DFT results

| crystal | space group | functional | HSE06 coherence fraction κC/(κP + κC) at 300 K [%] | κph anisotropy ratio (max/min, 300 K, HSE06-BTE) | lowest principal lattice thermal conductivity (LTC) at 300 K from an HSE06 phonon BTE calculation [W m⁻¹ K⁻¹] | mean phonon Γ/ω (HSE06, 300 K) [%] | average lattice thermal conductivity at 300 K from the Boltzmann transport equation (HSE06) [W m⁻¹ K⁻¹] |
|---|---|---|---|---|---|---|---|
| IrSb2 | P21/c | Boltzmann equation in the hybrid HSE06 | 0.33 | 1.24 | 19.21 | 0.2 | 21.95 |